Simulation summary

Calculations on rock-salt TaC (Fm-3m) with DFT (PBE) yield a density of states within about 0.2 eV of the Fermi energy of 0.314 states/eV per atom and an average Fermi velocity of 9.615 10⁵ m/s.
With DFT (PBE), we obtain for SiC (P3m1) a density of states within about 0.2 eV of the Fermi energy of 0.273 states/eV per atom.
With DFT (PBE), we obtain for Fe2Co3Pt (Cmmm) (-2% biaxial strain in the (001) plane) a density of states within about 0.2 eV of the Fermi energy of 0.958 states/eV per atom, a spin polarisation of the electronic states near the Fermi level of -66.45 %, a largest on-site spin moment of 2.807 μ_B, a strain energy per atom of 4.454 meV per atom and a mean in-plane stress (negative in compression) of -1.168 GPa.
Calculations on PbSi3 (R3m) (on the lattice of SnSi3) with DFT-LDA yield a density of states within about 0.2 eV of the Fermi energy of 0.070 states/eV per atom.
Calculations on Cs2AuInI6 (No. 123) with r2SCAN meta-GGA yield a density of states within about 0.2 eV of the Fermi energy of 0.103 states/eV per atom.
Calculations on V4Ag5 (No. 139) (at the lattice parameters of V4Zn5) with LDA (VWN) yield a density of states within about 0.2 eV of the Fermi energy of 0.731 states/eV per atom.
With r2SCAN+rVV10, we obtain for BiRuO3 (No. 160) a density of states within about 0.2 eV of the Fermi energy of 0.328 states/eV per atom, a spin polarisation of the electronic states near the Fermi level of -98.00 % and a largest on-site spin moment of 0.794 μ_B.
Calculations on Os2BSb (No. 4) (at the lattice parameters of Fe2BSb) with r2SCAN meta-GGA yield a density of states within about 0.2 eV of the Fermi energy of 0.501 states/eV per atom.